Compound & Space group & Case & Theory & Result \\
\hline
LuLaO$_{2}$S & No. 156 & Ca$_{\mathrm{La}}$ center, at a (0001) biaxial strain of +1.5% (ordered structure's axes), site fraction 1/7 & DFT-PBE & length of lattice vector a 4.024 angstrom; unit-cell edge length c 7.871 angstrom; mean dopant–neighbour distance over the 3 closest atoms 2.438 angstrom; relative variation of the volume per atom -0.388 % \\
InGaPAs & Pmm2 & C substituting for P, 1 in 8 & DFT-PBEsol & length of lattice vector a 3.988 angstrom; lattice parameter b 4.041 angstrom; unit-cell edge length c 5.760 angstrom; mean dopant–neighbour distance over the 4 closest atoms 2.110 angstrom; relative variation of the volume per atom -3.021 % \\
AlLiO$_{2}$ & No. 33 & Cd$_{\mathrm{Li}}$ center, substitution level 1/8 & DFT-PBEsol & length of lattice vector a 5.327 angstrom; lattice parameter b 6.402 angstrom; unit-cell edge length c 5.001 angstrom; mean dopant–neighbour distance over the 4 closest atoms 2.294 angstrom; relative variation of the volume per atom 5.307 % \\
Al$_{2}$PtCo & No. 123 & - & DFT-PBE & length of lattice vector a 2.993 angstrom; unit-cell edge length c 5.906 angstrom; crystallographic density D$_{x}$ 9.667 g/cm^3; ⟨d$_{NN}$⟩ 2.546 angstrom; shortest interatomic distance d$_{min}$ 2.509 angstrom \\